Simulation summary

* CsZnScSe3 (Cmcm): r²SCAN+rVV10 formation energy from the elements -1.56 eV/atom
* BaLaCuTe3 (Pnma): r²SCAN+rVV10 formation energy from the elements -1.53 eV/atom
* Heusler Ni2VAl: GGA-PBEsol formation energy from the elements -0.39 eV/atom
* InAsTe3 (P21/m): r²SCAN formation energy from the elements -0.19 eV/atom
* beta-germanium nitride (No. 176): r²SCANh formation energy from the elements -0.18 eV/atom [observed: Ge3N4 (phase not stated): formation enthalpy = -15.7 kcal/mol (298 K)]
* TiV2O7 (titanium vanadium oxide) (No. 205): HSE formation energy from the elements -2.65 eV/atom
* CrZn15Ge16P32 (I-4): HSE formation energy from the elements -0.27 eV/atom
* C1 Hf1 N3 Zr3 (No. 221): r²SCAN formation energy from the elements -1.72 eV/atom
* Fe3 Ge1 H4 Li12 O32 P8 (No. 2): r²SCAN+U formation energy from the elements -2.29 eV/atom
* Nb3Co4B7 (niobium cobalt boride) (No. 63): r²SCAN formation energy from the elements -0.57 eV/atom
* La3Pt2 (R-3): r²SCAN formation energy from the elements -1.05 eV/atom
* LaAuO3 (lanthanum gold oxide) (No. 57): GGA-PBEsol formation energy from the elements -1.96 eV/atom
* Hg1 Li2 Se4 Si1 (No. 121): r²SCANh formation energy from the elements -0.87 eV/atom
* TiMnSn4 (P6222): r²SCAN formation energy from the elements -0.11 eV/atom
* FeCo5 (P-62m): r²SCAN formation energy from the elements 0.06 eV/atom
* ErPd3S4 (erbium palladium sulfide) (No. 223): r²SCAN formation energy from the elements -1.03 eV/atom